Relaxed structures from a DFT study of SiH3N(CH3)2 adsorbed on Ru/Si-terminated CsCl-type RuSi(110) precovered with 2.1 tmm per nm²

They can include metastable forms and reference structures, such as a clean host or a free molecule. Learned potentials proposed many of the starting structures, and made any amorphous part.

A slab (C10H21NRu32Si33), relaxed in rev-vdW-DF2 with the first 32 atoms held:
97
Lattice="10.1525 0 0 -3.3842 9.5719 0 0 0 25" pbc="T T F"
Ru 0.846 1.196 6
Si 3.384 1.196 6
Ru 5.922 1.196 6
Si 8.46 1.196 6
Si 0 3.59 6
Ru 2.538 3.59 6
Si 5.076 3.59 6
Ru 7.614 3.59 6
Ru -0.846 5.982 6
Si 1.692 5.982 6
Ru 4.23 5.982 6
Si 6.768 5.982 6
Si -1.692 8.375 6
Ru 0.846 8.375 6
Si 3.384 8.375 6
Ru 5.922 8.375 6
Si 0 0 8.072
Ru 2.538 0 8.072
Si 5.076 0 8.072
Ru 7.614 0 8.072
Ru -0.846 2.393 8.072
Si 1.692 2.393 8.072
Ru 4.23 2.393 8.072
Si 6.768 2.393 8.072
Si -1.692 4.786 8.072
Ru 0.846 4.786 8.072
Si 3.384 4.786 8.072
Ru 5.922 4.786 8.072
Ru -2.538 7.179 8.072
Si 0 7.179 8.072
Ru 2.538 7.179 8.072
Si 5.076 7.179 8.072
Ru 0.889 1.185 10.081
Ru 5.881 1.209 10.081
Si 8.462 1.195 10.145
Si -0.019 3.558 10.124
Ru 7.589 3.624 10.079
Ru 5.947 8.338 10.081
Si 3.408 8.405 10.124
Si 3.383 1.198 10.208
Ru 2.513 3.61 10.157
Si 5.093 3.578 10.223
Ru -0.821 5.965 10.151
Si 1.694 5.981 10.159
Ru 4.203 6 10.157
Si 6.766 5.983 10.207
Si -1.716 8.392 10.224
Ru 0.871 8.358 10.151
Ru -0.835 2.408 12.065
Si -0.03 7.2 12.128
Ru 4.221 9.558 12.066
Si 5.072 0.028 12.203
Si 1.7 2.37 12.214
Ru 4.246 2.394 12.221
Si 3.404 4.773 12.173
Ru 5.927 4.769 12.22
Si 8.433 4.782 12.202
Ru -2.541 7.189 12.224
Si 5.1 7.179 12.215
Ru -0.857 9.569 12.225
Ru 0.846 4.784 12.335
Ru 2.541 7.18 12.335
Si 6.851 2.335 12.526
Si 10.073 0.059 12.555
H 0.562 4.558 13.973
H 2.651 7.532 13.97
Si 1.581 6.062 14.243
C 10.054 0.075 14.539
C 6.916 2.288 14.521
C 4.431 2.509 14.467
C 5.88 4.558 14.465
C -2.459 7.373 14.48
C -0.999 9.427 14.48
C 5.717 3.136 14.552
C -2.282 8.793 14.565
H 4.398 1.487 14.85
H 3.597 3.14 14.782
H 6.832 4.929 14.85
H 5.006 5.133 14.779
H -1.607 6.769 14.807
H -0.149 8.819 14.805
H 2.407 0.879 14.859
H 0.052 1.086 14.935
H 6.776 1.271 14.902
H 7.829 2.76 14.902
H 6.733 7.015 14.855
H 5.764 9.177 14.938
H 0.534 6.798 15.042
N 2.613 5.338 15.485
H 1.467 3.572 15.697
H 3.897 7.009 15.683
C 1.963 4.33 16.322
C 3.35 6.292 16.314
H 2.718 3.819 16.944
H 4.086 5.753 16.936
H 1.201 4.764 17.005
H 2.689 6.868 16.997

A slab (C10H21NRu32Si33), relaxed in rev-vdW-DF2 with the first 32 atoms held:
97
Lattice="10.1525 0 0 -3.3842 9.5719 0 0 0 25" pbc="T T F"
Ru 0.846 1.196 6
Si 3.384 1.196 6
Ru 5.922 1.196 6
Si 8.46 1.196 6
Si 0 3.59 6
Ru 2.538 3.59 6
Si 5.076 3.59 6
Ru 7.614 3.59 6
Ru -0.846 5.982 6
Si 1.692 5.982 6
Ru 4.23 5.982 6
Si 6.768 5.982 6
Si -1.692 8.375 6
Ru 0.846 8.375 6
Si 3.384 8.375 6
Ru 5.922 8.375 6
Si 0 0 8.072
Ru 2.538 0 8.072
Si 5.076 0 8.072
Ru 7.614 0 8.072
Ru -0.846 2.393 8.072
Si 1.692 2.393 8.072
Ru 4.23 2.393 8.072
Si 6.768 2.393 8.072
Si -1.692 4.786 8.072
Ru 0.846 4.786 8.072
Si 3.384 4.786 8.072
Ru 5.922 4.786 8.072
Ru -2.538 7.179 8.072
Si 0 7.179 8.072
Ru 2.538 7.179 8.072
Si 5.076 7.179 8.072
Ru 0.846 1.21 10.115
Ru 5.974 1.199 10.073
Ru 2.492 3.637 10.13
Si 5.076 3.574 10.143
Ru 7.666 3.563 10.111
Ru -0.85 5.968 10.124
Ru 4.194 6.015 10.095
Ru 0.839 8.386 10.064
Ru 5.941 8.363 10.102
Si 3.428 1.169 10.194
Si 8.454 1.197 10.163
Si 0.009 3.609 10.155
Si 1.68 6.042 10.224
Si 6.764 5.961 10.188
Si -1.651 8.34 10.244
Si 3.35 8.415 10.236
Si 10.116 0.04 12.105
Ru 4.257 2.382 12.096
Ru 5.876 4.715 12.088
Si 8.41 4.845 12.146
Si 5.096 7.103 12.134
Ru 7.703 0.023 12.217
Si 1.768 2.362 12.162
Si 6.76 2.362 12.235
Ru -0.806 2.462 12.243
Ru 2.576 7.265 12.241
Ru -0.933 9.544 12.237
Ru 0.879 4.815 12.327
Si 3.414 4.807 12.281
Ru 7.556 7.176 12.261
Si 4.868 0.035 12.801
Si 0.157 7.205 12.857
H 9.36 2.149 13.914
H 1.131 4.983 13.977
Si 0.056 3.613 14.269
C 3.059 7.453 14.434
C -1.555 9.374 14.379
C 7.297 7.198 14.544
C -1.656 7.928 14.547
C 4.437 9.564 14.509
H 0.894 0.343 14.571
C 3.201 8.896 14.574
C 5.356 0.149 14.67
H 3.976 6.896 14.666
C -0.369 7.193 14.705
H 7.83 1.032 14.839
H 6.362 7.712 14.752
H 5.34 9.011 14.757
H 2.651 0.256 14.945
H 2.936 3.825 14.863
H 7.324 6.16 14.881
H 5.561 1.189 14.952
H 2.201 7.031 14.967
H -1.058 4.22 15.078
H -0.533 6.176 15.075
H 1.222 9.295 15.346
H 0.309 7.716 15.391
N 1.125 2.908 15.45
C 2.496 3.299 15.721
H 3.124 2.409 15.918
H -0.513 1.896 16.325
C 0.51 2.217 16.573
H 2.567 3.961 16.609
H 1.089 1.315 16.841
H 0.453 2.863 17.473

A slab (C10H21NRu32Si33), relaxed in rev-vdW-DF2 with the first 32 atoms held:
97
Lattice="10.1525 0 0 -3.3842 9.5719 0 0 0 25" pbc="T T F"
Ru 0.846 1.196 6
Si 3.384 1.196 6
Ru 5.922 1.196 6
Si 8.46 1.196 6
Si 0 3.59 6
Ru 2.538 3.59 6
Si 5.076 3.59 6
Ru 7.614 3.59 6
Ru -0.846 5.982 6
Si 1.692 5.982 6
Ru 4.23 5.982 6
Si 6.768 5.982 6
Si -1.692 8.375 6
Ru 0.846 8.375 6
Si 3.384 8.375 6
Ru 5.922 8.375 6
Si 0 0 8.072
Ru 2.538 0 8.072
Si 5.076 0 8.072
Ru 7.614 0 8.072
Ru -0.846 2.393 8.072
Si 1.692 2.393 8.072
Ru 4.23 2.393 8.072
Si 6.768 2.393 8.072
Si -1.692 4.786 8.072
Ru 0.846 4.786 8.072
Si 3.384 4.786 8.072
Ru 5.922 4.786 8.072
Ru -2.538 7.179 8.072
Si 0 7.179 8.072
Ru 2.538 7.179 8.072
Si 5.076 7.179 8.072
Ru 0.888 1.18 10.087
Ru 5.933 1.175 10.103
Si -0.007 3.584 10.14
Ru 2.58 3.57 10.097
Ru 7.586 3.626 10.076
Si 1.668 5.949 10.145
Ru -0.885 6.022 10.09
Ru 4.186 6.001 10.143
Ru 0.876 8.35 10.133
Ru 5.899 8.364 10.092
Si 3.387 1.21 10.213
Si 8.478 1.212 10.184
Si 5.109 3.583 10.233
Si 6.773 5.991 10.212
Si -1.717 8.405 10.232
Si 3.4 8.392 10.159
Si 5.055 0.09 12.144
Ru -0.836 2.43 12.086
Ru 0.819 4.759 12.082
Si 0.014 7.123 12.127
Ru 4.272 2.444 12.227
Si 3.325 4.801 12.154
Ru 5.911 4.826 12.218
Ru -2.518 7.226 12.222
Si 5.148 7.171 12.181
Ru -0.796 9.551 12.22
Si 1.704 2.381 12.271
Si 8.441 4.793 12.261
Ru 2.542 7.195 12.337
Ru 4.259 9.532 12.252
Si -0.022 0.161 12.7
Si 6.889 2.345 12.702
H 2.02 7.013 13.908
H 7.687 0.039 13.984
Si 3.124 8.441 14.261
C 4.305 2.819 14.441
C 5.769 4.87 14.498
C -2.331 7.383 14.458
C -0.661 9.248 14.476
C 0.269 0.163 14.613
C 6.785 2.606 14.614
C 5.582 3.475 14.563
C -1.989 8.772 14.561
H 3.438 3.43 14.719
H 4.931 5.529 14.72
H 0.13 8.525 14.689
H -1.544 6.683 14.763
H 2.895 0.671 14.884
H 4.294 1.829 14.905
H 6.735 5.222 14.851
H 6.838 7.151 14.872
H 2.107 9.381 14.859
H 0.551 1.161 14.974
H 7.679 3.111 15.001
H 6.598 1.664 15.144
H 6.178 9.336 15.157
H 2.936 5.794 15.436
N 3.87 7.685 15.666
C 3.236 6.493 16.229
H 4.603 9.561 16.347
C 4.218 8.611 16.745
H 2.33 6.743 16.82
H 3.94 5.972 16.901
H 4.997 8.172 17.391
H 3.341 8.851 17.382

A slab (C10H21NRu32Si33), relaxed in rev-vdW-DF2 with the first 32 atoms held:
97
Lattice="10.1525 0 0 -3.3842 9.5719 0 0 0 25" pbc="T T F"
Ru 0.846 1.196 6
Si 3.384 1.196 6
Ru 5.922 1.196 6
Si 8.46 1.196 6
Si 0 3.59 6
Ru 2.538 3.59 6
Si 5.076 3.59 6
Ru 7.614 3.59 6
Ru -0.846 5.982 6
Si 1.692 5.982 6
Ru 4.23 5.982 6
Si 6.768 5.982 6
Si -1.692 8.375 6
Ru 0.846 8.375 6
Si 3.384 8.375 6
Ru 5.922 8.375 6
Si 0 0 8.072
Ru 2.538 0 8.072
Si 5.076 0 8.072
Ru 7.614 0 8.072
Ru -0.846 2.393 8.072
Si 1.692 2.393 8.072
Ru 4.23 2.393 8.072
Si 6.768 2.393 8.072
Si -1.692 4.786 8.072
Ru 0.846 4.786 8.072
Si 3.384 4.786 8.072
Ru 5.922 4.786 8.072
Ru -2.538 7.179 8.072
Si 0 7.179 8.072
Ru 2.538 7.179 8.072
Si 5.076 7.179 8.072
Ru 0.862 1.206 10.128
Ru 5.926 1.188 10.106
Si 0.013 3.584 10.146
Ru 2.571 3.567 10.089
Ru 7.624 3.588 10.107
Ru -0.895 6.022 10.123
Si 1.713 5.968 10.124
Ru 4.263 5.958 10.09
Ru 0.792 8.408 10.123
Si 3.393 8.366 10.145
Ru 5.919 8.357 10.128
Si 3.377 1.202 10.173
Si 5.061 3.599 10.209
Si 6.76 5.986 10.173
Si -1.721 8.395 10.18
Si 8.498 1.17 10.267
Si 6.741 2.413 12.082
Ru 0.847 4.772 12.053
Ru 2.553 7.185 12.052
Si 5.08 0.006 12.187
Ru 7.577 0.015 12.242
Si 1.657 2.356 12.202
Ru 4.225 2.377 12.2
Ru 9.282 2.423 12.243
Ru 5.935 4.793 12.201
Si 8.457 4.779 12.186
Si 0.111 7.103 12.238
Si 5.1 7.225 12.204
Ru -2.513 7.198 12.319
Ru -0.858 9.54 12.318
Si 3.311 4.84 12.415
Si 6.764 9.571 12.806
H 2.805 0.129 13.987
H 7.587 6.874 13.986
Si -1.331 8.119 14.206
C 4.25 2.622 14.446
C 5.712 4.681 14.446
C 3.231 4.894 14.419
C 7.381 0.415 14.458
C 8.854 2.481 14.463
C 4.425 4.046 14.499
C 8.643 1.074 14.567
C 9.84 0.219 14.718
H 6.5 1.025 14.661
H 7.991 3.116 14.668
N 0.086 7.123 14.679
H 5.09 2.043 14.836
H 3.286 2.26 14.815
H 6.535 4.077 14.835
H 2.316 4.423 14.793
H -0.964 5.294 14.815
H 5.737 5.709 14.818
H 3.372 5.912 14.795
H 1.443 8.739 14.813
H -0.374 2.846 14.918
H 3.952 8.996 14.919
H 0.496 0.751 15.234
H 6.215 8.852 15.232
C -0.275 5.906 15.412
C 1.11 7.878 15.408
H 0.625 5.31 15.627
H 1.981 7.238 15.614
H -1.843 8.477 15.562
H -0.764 6.15 16.377
H 0.718 8.249 16.378

A slab (C10H21NRu32Si33), relaxed in rev-vdW-DF2 with the first 32 atoms held:
97
Lattice="10.1525 0 0 -3.3842 9.5719 0 0 0 25" pbc="T T F"
Ru 0.846 1.196 6
Si 3.384 1.196 6
Ru 5.922 1.196 6
Si 8.46 1.196 6
Si 0 3.59 6
Ru 2.538 3.59 6
Si 5.076 3.59 6
Ru 7.614 3.59 6
Ru -0.846 5.982 6
Si 1.692 5.982 6
Ru 4.23 5.982 6
Si 6.768 5.982 6
Si -1.692 8.375 6
Ru 0.846 8.375 6
Si 3.384 8.375 6
Ru 5.922 8.375 6
Si 0 0 8.072
Ru 2.538 0 8.072
Si 5.076 0 8.072
Ru 7.614 0 8.072
Ru -0.846 2.393 8.072
Si 1.692 2.393 8.072
Ru 4.23 2.393 8.072
Si 6.768 2.393 8.072
Si -1.692 4.786 8.072
Ru 0.846 4.786 8.072
Si 3.384 4.786 8.072
Ru 5.922 4.786 8.072
Ru -2.538 7.179 8.072
Si 0 7.179 8.072
Ru 2.538 7.179 8.072
Si 5.076 7.179 8.072
Ru 2.542 3.57 10.036
Ru 0.849 1.196 10.11
Ru 5.926 1.176 10.053
Ru 7.658 3.603 10.059
Ru 4.211 6.036 10.066
Ru 5.91 8.4 10.11
Si 3.392 1.197 10.153
Si 8.422 1.23 10.23
Si 0.014 3.601 10.162
Si 5.061 3.574 10.164
Si 1.719 5.949 10.185
Ru -0.878 6.046 10.212
Si 6.745 5.966 10.186
Ru 0.889 8.342 10.178
Si -1.707 8.363 10.25
Si 3.382 8.384 10.184
Si 10.133 0.025 12.097
Ru 4.213 2.377 12.1
Ru 0.948 4.72 12.101
Ru 5.84 4.722 12.088
Ru 7.563 0.049 12.206
Si 5.075 0.081 12.18
Ru -0.833 2.419 12.203
Si 1.726 2.355 12.239
Si 8.336 4.726 12.152
Si 5.057 7.125 12.176
Ru -0.873 9.521 12.215
Ru 2.627 7.104 12.33
Ru 7.441 7.216 12.278
Si 0.101 7.075 12.399
Si 3.34 4.645 12.736
Si 6.665 2.449 12.758
H 1.963 7.936 13.573
C -0.378 6.783 14.273
C 7.866 0.184 14.439
C -1.533 7.721 14.374
C -1.176 9.141 14.363
C -0.769 2.2 14.457
H -0.677 5.747 14.489
C 7.317 7.23 14.547
C 8.093 1.594 14.605
Si 3.199 6.668 14.588
H 0.08 1.559 14.708
C 6.914 2.444 14.72
H 1.124 4.593 14.738
H 5.341 9.129 14.677
H 1.427 0.214 14.781
N 3.228 4.817 14.76
H 7.19 6.188 14.85
H -0.211 9.342 14.847
H -0.685 3.203 14.885
H 6.546 7.907 14.911
H 3.557 9.404 14.913
H 5.309 4.667 15.035
H 0.434 7.074 14.955
H 7.108 3.452 15.101
H 4.562 7.007 15.091
H 6.062 1.96 15.209
H 2.03 3.138 15.225
C 1.991 4.236 15.313
H 4.377 3.202 15.458
C 4.387 4.301 15.504
H 2.312 7.069 15.739
H 1.873 4.521 16.373
H 4.348 4.629 16.558

A slab (C8H12Ru32Si32), relaxed in rev-vdW-DF2 with the first 32 atoms held:
84
Lattice="10.1525 0 0 -3.3842 9.5719 0 0 0 25" pbc="T T F"
Ru 0.846 1.196 6
Si 3.384 1.196 6
Ru 5.922 1.196 6
Si 8.46 1.196 6
Si 0 3.59 6
Ru 2.538 3.59 6
Si 5.076 3.59 6
Ru 7.614 3.59 6
Ru -0.846 5.982 6
Si 1.692 5.982 6
Ru 4.23 5.982 6
Si 6.768 5.982 6
Si -1.692 8.375 6
Ru 0.846 8.375 6
Si 3.384 8.375 6
Ru 5.922 8.375 6
Si 0 0 8.072
Ru 2.538 0 8.072
Si 5.076 0 8.072
Ru 7.614 0 8.072
Ru -0.846 2.393 8.072
Si 1.692 2.393 8.072
Ru 4.23 2.393 8.072
Si 6.768 2.393 8.072
Si -1.692 4.786 8.072
Ru 0.846 4.786 8.072
Si 3.384 4.786 8.072
Ru 5.922 4.786 8.072
Ru -2.538 7.179 8.072
Si 0 7.179 8.072
Ru 2.538 7.179 8.072
Si 5.076 7.179 8.072
Ru 0.879 1.185 10.082
Ru 5.889 1.208 10.082
Ru 2.569 3.573 10.1
Ru 7.593 3.617 10.082
Ru -0.872 6.006 10.1
Ru 4.256 5.958 10.1
Ru 5.944 8.348 10.082
Ru 0.815 8.391 10.1
Si 3.384 1.196 10.213
Si 8.461 1.196 10.162
Si 0.004 3.595 10.161
Si 5.092 3.578 10.23
Si 1.692 5.982 10.175
Si 6.768 5.982 10.213
Si -1.708 8.387 10.23
Si 3.381 8.37 10.161
Ru -0.831 2.413 12.078
Ru 0.847 4.787 12.118
Ru 2.538 7.177 12.118
Ru 4.216 9.552 12.078
Si 5.073 0 12.23
Si 1.696 2.392 12.231
Ru 4.234 2.403 12.215
Si -1.694 4.79 12.23
Si 3.346 4.813 12.203
Ru 5.915 4.779 12.215
Ru -2.53 7.187 12.215
Si 0.039 7.151 12.202
Si 5.079 7.176 12.231
Ru -0.85 9.561 12.215
Si 10.071 0.059 12.531
Si 6.851 2.335 12.525
C 10.069 0.061 14.508
C 6.859 2.328 14.504
C 4.372 2.549 14.467
C 5.654 3.18 14.54
C 5.823 4.599 14.467
C -2.434 7.36 14.468
C -2.264 8.779 14.541
C -0.981 9.409 14.468
H 4.35 1.527 14.849
H 3.523 3.162 14.787
H 6.779 4.961 14.849
H 4.961 5.196 14.787
H -1.573 6.762 14.786
H -0.132 8.794 14.785
H 2.428 0.858 14.851
H 0.066 1.071 14.907
H 6.713 1.317 14.902
H 7.763 2.802 14.902
H 6.762 6.999 14.851
H 5.781 9.16 14.909
